We ran r2SCAN on BaLaSn₂O₆ (space group Fm3̄m) (on the lattice of BaLaAl2O6) and found that its average nearest-neighbor distance ⟨d_NN⟩ is 2.083 Å and its avg. NN distance at the Sn site (6 neighbors) is 1.924 Å.
We ran PBEsol+DMFT on Mg₃NiO₄ (space group Pm3̄m) (-1.5% uniaxial strain along [110]) and found that its theoretical E_gap is 4.71 eV.
We ran LDA on ordered Zn₀.₅Mg₀.₅ (space group R3̄m) (remark: doubtful) and found that its mean Fermi velocity ⟨v_F⟩ is 9.088 10⁵ m/s.
When Nb₇Au (space group P4/mmm) is calculated with r2SCAN+SOC, the average DOS within approximately ±0.2 eV of the Fermi level is 0.847 states/eV per atom.
When ordered SrSe₀.₅Te₀.₅ (space group R3̄m) is calculated with PET-OMAD-S (machine-learned potential) (remark: without LO-TO splitting), the highest phonon wavenumber at q = 0 (without LO–TO splitting) is 155 cm^-1.
We ran RPA@r2SCAN on ordered HfS₁.₅Se₀.₅ (space group Pm) and found that its enthalpy of formation is -1.74 eV atom⁻¹.
We ran PBEsol on Si₃N₂O₃ (space group Cmcm) and found that its minimum optical phonon frequency ω_min at the Γ point (imaginary modes negative) is -61.26 cm^-1, its one-third of the trace of the high-frequency dielectric tensor is 4.035 and its directionally averaged long-wavelength refractive index is 2.009.
We ran HSE06 on B2NP (space group P-4m2) and found that its elastic stiffness constant C13 is 124.5 GPa, its elastic stiffness constant C33 is 508.6 GPa, its elastic stiffness constant C44 is 251.0 GPa, its ν_VRH is 0.149, its Vickers hardness predicted by an empirical model is 34.18 GPa and its v_L (polycrystal) is 12.99 km/s.